At the r²SCAN+U+rVV10 level, T′-CuLa2O4 (I4/mmm) shows a magnetic moment of 0.00 μB/atom.
At the r²SCAN+U+rVV10 level, CuO (P-1) shows a magnetic moment of 0.06 μB/atom.
According to HSE06, Zn2BiKSe4 (P-3m1) has a magnetic moment of 0.00 μB/atom.
According to r2SCAN, Cr2Mo3O12 (R-3) has a magnetic moment of 0.00 μB/atom.
According to r2SCAN, GaRhNi8 (Cmmm) has a magnetic moment of 0.58 μB/atom.
At the r2SCAN level, Ga2InAuAs2Te2 (P-4m2) shows a magnetic moment of 0.00 μB/atom.
According to r2SCAN, FeCaSr2Si4O12 (C2) (remark: the magnetic order is undecided) has a magnetic moment of 0.20 μB/atom.
According to r²SCAN+rVV10, Tl2SnTe5 (I4/mcm) has a magnetic moment of 0.00 μB/atom.
At the r²SCAN+rVV10 level, Ga4Sb3As (C2) shows a magnetic moment of 0.00 μB/atom.
At the r2SCAN level, Mn11Co3Au6 (P4mm) shows a magnetic moment of 0.24 μB/atom.
According to r2SCAN, SnFeNb (P-62m) (remark: the magnetic order is undecided) has a magnetic moment of 0.14 μB/atom.
At the r2SCAN level, Hf3Pd5In (P4/nmm) shows a magnetic moment of 0.00 μB/atom.